DFT results

Q: What does r2SCAN+rVV10 give for restructured clean m-HfO$_{2}$(001) after adsorption of 17.1 HF molecules per nm² (1.05 nm² cell) (remark: a rebuilt layer, which a real surface needn't reach)?
A: The avg. Bader charge of added F (bonded to 2 Hf, ≥1 of them > 0.6 Å above it) is -0.77 e and the ⟨d(F–Hf)⟩ for added F with 2-fold Hf coordination and at least one bonded Hf more than 0.6 Å above it is 2.147 Å.

Q: What does r2SCAN+rVV10 give for the clean RuAl(110) surface after uptake of 8.0 O atoms/nm² (1.00 nm² cell) (remark: a rebuilt layer, which a real surface needn't reach; r2SCAN+rVV10's magnetism here may be an artefact)?
A: The mean Bader charge (added O bonded to 2 Al and 1 Ru) is -1.57 e, the mean O-Al bond length (added O bonded to 2 Al and 1 Ru) is 1.730 Å and the mean O-Ru bond length (added O bonded to 2 Al and 1 Ru) is 2.171 Å.